Simulation summary

## tetragonal Ca$_{2}$LiGe$_{3}$Al$_{4}$ (P$\bar{4}$m2, tetragonal)
HSE06 hybrid DFT results
electronic DOS in a window of about ±0.2 eV centered on the Fermi energy: 0.323 states/eV per atom

## tetragonal WIr$_{4}$ (I4/m, tetragonal), on the lattice of WPt4
r2SCAN meta-GGA results
average nearest-neighbour interatomic distance: 2.736 Å
average of the 12 shortest interatomic distances from the Ir site: 2.789 Å